First-principles data

Task: estimate the r2SCAN+rVV10 result for Pb2Bi2Se5 (space group P-3m1).
Answer: electron effective mass 0.17 mₑ

Q: What does DFT (PBE) give for ordered PbHf0.5Ti0.5O3 (space group P4mm, tetragonal) (remark: doubtful)?
A: The electron effective mass is 1.00 mₑ.

Task: estimate the DFT (LDA) result for Bi4PO4I (space group C2/m) (remark: doubtful: the gap is so narrow that the bands may be inverted).
Answer: electron effective mass 0.13 mₑ

Q: What does DFT (PBEsol) give for ordered CdSe0.25Te0.75 (space group I-42m, tetragonal) (on the lattice of Hg4SeTe3)?
A: The electron effective mass is 0.05 mₑ.

Q: What does DFT (PBE) give for a freestanding sheet of ordered AlSe0.5S0.5?
A: The electron effective mass is 0.53 mₑ.

Q: What does rVV10 give for WO3 (space group Pm-3m, cubic) (+1.5% biaxial strain in the (110) plane, other dimensions held) (remark: doubtful)?
A: The electron effective mass is 0.25 mₑ.
In experiments on unstrained WO3 (P21/c), the electron mass is 0.9 m_e (298 K, approximate value).

Task: estimate the GLLB-SC result for half-Heusler TaFeSb (+1% biaxial strain in the (001) plane, other dimensions held) (remark: doubtful).
Answer: electron effective mass 0.38 mₑ

Task: estimate the LDA (VWN) result for anatase TiO2 (space group I41/amd) (-1% biaxial strain in the (110) plane).
Answer: electron effective mass 0.54 mₑ
Experimentally, unstrained TiO2 (anatase, I41/amd) has an electron mass of 1 m_e (smallest effective mass, slightly oxygen-deficient).

Q: What does DFT (PBEsol) give for HfGeO4 (space group P-4m2, tetragonal) (on the lattice of HfSnO4)?
A: The electron effective mass is 0.17 mₑ.

Q: What does PBE+D3(BJ) give for ordered Ge0.25Si0.75O2 (space group C2, monoclinic) (-1% biaxial strain in the (001) plane)?
A: The electron effective mass is 0.60 mₑ.

Task: estimate the mBJ result for SrSc2HfO6 (space group P4/mmm, tetragonal).
Answer: electron effective mass 0.86 mₑ

Task: estimate the DFT (r2SCAN) result for CaPbSn2O6 (space group P4/mmm, tetragonal).
Answer: electron effective mass 0.27 mₑ